Simulation summary

* ZnSiN2 (R-3m), (11-20) surface, 8.5 Å film: PBEsol electron affinity 4.0 eV
* zincblende AlSb (110), 6.5 Å film: HSE06 electron affinity 4.8 eV; vs lab value: electron affinity = 3.65 eV (single crystal, (110) face, photoelectric threshold minus gap)
* AlSc2N3 (100) (Cmc21, #36), 10.6 Å film: PBEsol electron affinity 1.9 eV
* BN (P-6m2, #187), sheet, 2 layers: r2SCAN+rVV10 (remark: doubtful) electron affinity 1.0 eV; vs lab value: BN (cubic, F-43m): electron affinity = -0.3 eV
* IrO2 (110) (Pa-3, #205), 3.4 Å film: r2SCAN+D3(BJ)-ATM electron affinity 5.0 eV
* ordered Al0.5Ga0.5Te0.25Se0.25S0.5, sheet: BLYP+D3(BJ) (remark: doubtful) electron affinity 3.7 eV
* t-HfO2 (100), 5.4 Å film: HSE06@PBE electron affinity 1.7 eV; vs lab value: HfO2 (phase not stated): electron affinity = 2.7 eV
* ordered CdS0.25Se0.25Te0.5 (11-20) (R3m, #160), 6.6 Å film: PBEsol electron affinity 4.0 eV